Simulation summary

- OH-terminated amorphous SiO₂ (4.1 OH nm⁻²), reaction [C6H4N3]* + HfCp(NMe2)3 → NMe2* + [C6H4N3]Hf(C5H5)(NMe2)2 (HfCp(NMe2)3 = (cyclopentadienyl)tris(dimethylamido)hafnium) at a full inhibitor layer of benzotriazole (bound by benzotriazole + OH* → C6H4N3* + H2O; 2.1 per nm²), 1.45 nm² supercell: rev-vdW-DF2//r2SCAN+rVV10 (remark: not checked against measurements; an unconfirmed saddle; one patch of a glass that a learned potential made; the slab has a lower form) apparent barrier (transition state vs. separated reactants) 0.30 eV, activation barrier from the adsorbed state 1.20 eV
- amorphous MoO₃ with 4.1 OH/nm² (model of the native oxide on Mo), reaction Ru(tmm)(CO)3 → Ru(tmm)(CO)2* + CO (Ru(tmm)(CO)3 = tricarbonyl(trimethylenemethane)ruthenium) at a full inhibitor layer of 3-hexyne (bound by hexyne + H* → C6H11*; 2.7 per nm²), less one molecule per cell,, 1.46 nm² supercell: rev-vdW-DF2//r2SCAN+rVV10 (remark: not checked against measurements; an unconfirmed saddle; one patch of a glass that a learned potential made) apparent barrier (transition state vs. separated reactants) 1.38 eV, activation barrier from the adsorbed state 2.09 eV, inhibitor-induced shift in transition-state energy (inhibited minus uninhibited surface, each at its best site) 0.16 eV
- amorphous SrTiO3, reaction Sr-O + H2O → Sr-OH + H-O of one molecule with one Sr-O bond, at one 2.65 Å bond picked as typical, with the attacked Sr bonded to 7 O, and the leaving O to 1 Ti and 3 Sr at angles of 101°, 116° and 125° to the bond: r2SCAN+rVV10 (remark: barely checked against measurements; a learned potential made the glass; other bonds change too; probably about 0.2 eV too low, to judge by coupled cluster on molecules; the search is unsure in glasses with a metal; a higher saddle may lie on the way) energy of the transition state with respect to the separated reactants (free molecule and glass) 0.06 eV
- OH-terminated amorphous InGaZnO₄ (6.9 OH nm⁻²), reaction O-H* + Hf(NMe2)4 → O-Hf(NMe2)3* + HNMe2 (Hf(NMe2)4 = tetrakis(dimethylamido)hafnium) at a full inhibitor layer of butanethiol (bound by BuSH + OH* → C4H9S* + H2O; 5.2 per nm²), 1.16 nm² supercell: HSE06-D3(BJ)//r2SCAN+rVV10 (remark: not checked against measurements; from a constrained structure, not a true saddle; one patch of a glass that a learned potential made; the slab has a lower form) apparent barrier (transition state vs. separated reactants) 4.63 eV, activation barrier from the adsorbed state 5.36 eV, inhibitor-induced shift in transition-state energy (inhibited minus uninhibited surface, each at its best site) 6.59 eV
- bare Cu(111) slab, reaction C6H4N3* + H2 → benzotriazole + H* at a full inhibitor layer of benzotriazole (bound by benzotriazole → C6H4N3* + ½ H2; 4.7 per nm²), 1.48 nm² supercell: RPBE//r2SCAN+rVV10 (remark: r2SCAN+rVV10 missed its lab check on layers' densities and losses) apparent barrier (transition state vs. separated reactants) 0.67 eV, largest barrier from a minimum on the path itself 0.13 eV, energy change of reaction from isolated reactants to adsorbed products -0.37 eV
- OH-terminated amorphous HfO₂ (6.7 OH nm⁻²), reaction MoCl5 → MoCl4* + Cl* at a full inhibitor layer of ethanol (bound by EtOH + OH* → C2H5O* + H2O; 5.9 per nm²), less one molecule per cell,, 1.19 nm² supercell: optB88-vdW//r2SCAN+rVV10 (remark: not checked against measurements; one patch of a glass that a learned potential made) apparent barrier (transition state vs. separated reactants) 0.88 eV, inhibitor-induced shift in transition-state energy (inhibited minus uninhibited surface, each at its best site) 3.25 eV
- bare Pt(111) slab, reaction Hf(NMe2)4 → C8H23HfN4* + H* (by C-H scission; Hf(NMe2)4 = tetrakis(dimethylamido)hafnium) at a full inhibitor layer of acetylacetone (enol) (bound by Hacac → C5H7O2* + ½ H2; 2.4 per nm²), 1.67 nm² supercell: optB88-vdW//r2SCAN+rVV10 (remark: not checked against measurements) apparent barrier (transition state vs. separated reactants) -0.46 eV, activation barrier from the adsorbed state 0.56 eV, inhibitor-induced shift in transition-state energy (inhibited minus uninhibited surface, each at its best site) 2.45 eV, energy change of reaction from isolated reactants to adsorbed products -1.12 eV
- amorphous Si3N4 with 4.3 NH2 and 4.3 NH per nm², reaction [C6H4N3]* + HfCp(NMe2)3 → NMe2* + [C6H4N3]Hf(C5H5)(NMe2)2 (HfCp(NMe2)3 = (cyclopentadienyl)tris(dimethylamido)hafnium) at a full inhibitor layer of benzotriazole (bound by benzotriazole + NH2* → C6H4N3* + NH3; 3.4 per nm²), 1.16 nm² cell: r2SCAN+rVV10 (remark: not checked against measurements; from a constrained structure, not a true saddle; its edge-sharing tetrahedra may be unusually reactive; one patch of a glass that a learned potential made; the slab has a lower form) apparent barrier (transition state vs. separated reactants) 4.29 eV, activation barrier from the adsorbed state 5.04 eV
- hydroxylated (1̄11) surface of monoclinic ZrO₂, with 4.5 bridging OH groups per nm², reaction O-H* + Hf(NMe2)4 → O-Hf(NMe2)3* + HNMe2 (Hf(NMe2)4 = tetrakis(dimethylamido)hafnium) at a full inhibitor layer of trimethoxy(propyl)silane (bound by Si(nPr)(OMe)3 + H* → SiC5H13O2* + CH4O; 2.3 per nm²), less one molecule per cell,, 1.33 nm² supercell: optB88-vdW//r2SCAN+rVV10 (remark: not checked against measurements) apparent barrier (transition state vs. separated reactants) -1.91 eV, activation barrier from the adsorbed state 0.28 eV, inhibitor-induced shift in transition-state energy (inhibited minus uninhibited surface, each at its best site) 0.31 eV, energy change of reaction from isolated reactants to adsorbed products -2.70 eV, ΔE_r for non-interacting reactants going to non-interacting products -2.80 eV
- amorphous Si₄₀C₄₄H₆₀ (SiC:H, [H] = 42 at.%), reaction Si-Si + HF → Si-F + H-Si of one molecule with one Si-Si bond, one typical site, d(Si–Si) = 2.21 Å, attacked Si coordination 1 H + 2 C + 1 Si, leaving Si coordination 3 C + 1 Si, angles to the bond at the leaving atom 88°, 100°, 115°: rev-vdW-DF2 on r2SCAN+rVV10 geometries (remark: barely checked against measurements; the glass is a bond-switching model; other bonds change too; probably about 0.2 eV too low, to judge by coupled cluster on molecules; the attacked bond doesn't fully break) energy of the transition state with respect to the separated reactants (free molecule and glass) 1.58 eV, E_a (from the molecule's lowest state next to the bond) 1.92 eV
- OH-terminated amorphous Al₂O₃ (7.2 OH nm⁻²), reaction WF6 → WF5* + F* at a full inhibitor layer of aniline (bound by aniline + OH* → C6H6N* + H2O; 4.5 per nm²), 1.11 nm² supercell: r2SCAN+rVV10 (remark: not checked against measurements; a higher saddle may lie on the way; one patch of a glass that a learned potential made; the slab has a lower form) apparent barrier (transition state vs. separated reactants) 1.86 eV, activation barrier from the adsorbed state 2.17 eV, inhibitor-induced shift in transition-state energy (inhibited minus uninhibited surface, each at its best site) 3.32 eV
- bare Ru(0001) slab, reaction [C2H3O2]* + HfCp(NMe2)3 → NMe2* + [C2H3O2]Hf(C5H5)(NMe2)2* (HfCp(NMe2)3 = (cyclopentadienyl)tris(dimethylamido)hafnium) at a full inhibitor layer of acetic acid (bound by AcOH → C2H3O2* + ½ H2; 7.6 per nm²), 1.57 nm² supercell: r2SCAN+rVV10 (remark: not checked against measurements; from a constrained structure, not a true saddle) apparent barrier (transition state vs. separated reactants) 4.98 eV, activation barrier from the adsorbed state 5.58 eV
- bare (100) face of TiN, reaction W(CO)6 → W(CO)5* + CO* at a full inhibitor layer of butanethiol (bound by BuSH → C4H9S* + ½ H2; 5.6 per nm²), 1.78 nm² supercell: r2SCAN+rVV10 (remark: not checked against measurements; from a constrained structure, not a true saddle; the inhibitors move aside, over an unknown barrier; the reference layer relaxed to a lower form) apparent barrier (transition state vs. separated reactants) 5.09 eV, inhibitor-induced shift in transition-state energy (inhibited minus uninhibited surface, each at its best site) 6.23 eV
- hydrogen-free a-SiOC containing 9 at.% carbon (Si₄₂C₁₀O₆₄ cell), reaction Si-O + NH3 → Si-NH2 + H-O of one molecule with one Si-O bond, on average for 3 bonds taken as representative: r2SCAN on r2SCAN+rVV10 geometries (remark: barely checked against measurements; the glass is a bond-switching model; probably about 0.2 eV too low, to judge by coupled cluster on molecules; at some sites the attacked bond doesn't fully break) energy of the transition state with respect to the separated reactants (free molecule and glass) 1.77 eV
- bare W(110) slab, reaction SiH(NMe2)3 → Si(NMe2)3* + H* (SiH(NMe2)3 = tris(dimethylamino)silane) at a full inhibitor layer of aniline (bound by aniline → C6H6N* + ½ H2; 2.0 per nm²), 1.48 nm² supercell: r2SCAN+rVV10 (remark: not checked against measurements) apparent barrier (transition state vs. separated reactants) -0.44 eV, energy change of reaction from isolated reactants to adsorbed products -0.90 eV
- bare Mo(110) slab, reaction [C4H9S]* + AlEt3 → Et* + [C4H9S]AlEt2 (AlEt3 = triethylaluminium) at a full inhibitor layer of butanethiol (bound by BuSH → C4H9S* + ½ H2; 5.9 per nm²), 1.54 nm² supercell: rev-vdW-DF2//r2SCAN+rVV10 (remark: not checked against measurements; from a constrained structure, not a true saddle) apparent barrier (transition state vs. separated reactants) 3.49 eV, activation barrier from the adsorbed state 3.98 eV